Simulation summary

compound, space group, system, theory, "r_min(Na–P), charge state q = -1 [Å]", off-center displacement of Na (charge state -1) [Å], "r_min(Na–P), charge state q = -2 [Å]", off-center displacement of Na (charge state -2) [Å]
InAlP2, P-4m2, Na on Al's site, DD-RSH-CAM, 2.63, 0.23, 2.61, 0.03